Simulation summary

Nb2MnPd (110) surface (space group P4/mmm, no. 123), 4.1 Å thin film; PBEsol; work function Φ: 4.41 eV
Li2CdGe (space group Fm-3m), (110) surface, 9.0 Å film; r2SCAN; work function Φ: 3.52 eV
Cu5Si (space group P-62m), (10-10) surface, 3.8 Å film; HSE06; work function Φ: 3.97 eV
TiPd5Cu2 (100) surface (space group I4/mmm, no. 139), 7.9 Å thin film; PBEsol; work function Φ: 4.75 eV
LiLaAg2P2, slab cut parallel to the (10-10) plane, ca. 15 Å thick, in the ordered crystal's own setting, outermost Ag sites occupied by In; AM05; work function Φ: 4.36 eV
MnFe2Ge, (110) film, about 8 Å thick, with Co for the outermost Fe; PBEsol; work function Φ: 4.78 eV
BaAuIn3 (100) surface (space group I4mm, no. 107), 9.5 Å thin film; r2SCAN; work function Φ: 3.47 eV
PtAgCu5Al (11-20) surface (space group R3m, no. 160), 8.3 Å thin film; vdW-DF-C09; work function Φ: 4.75 eV
Ni5Sn (100) surface (space group Cmmm, no. 65), 7.3 Å thin film; PBEsol; work function Φ: 4.84 eV
PdCuZnAl, slab cut parallel to the (110) plane, thickness ~11 Å, Sn replacing the outermost Al atoms; PBEsol; work function Φ: 4.54 eV
InGa3Se4, neutral gallium vacancy (V_Ga) (site 1 of 3) in a sheet, 32-atom host supercell; LDA (remark: doubtful); work function Φ: 5.75 eV
BSi2P (space group I-42d), (110) surface, 15.8 Å film; LDA; work function Φ: 4.96 eV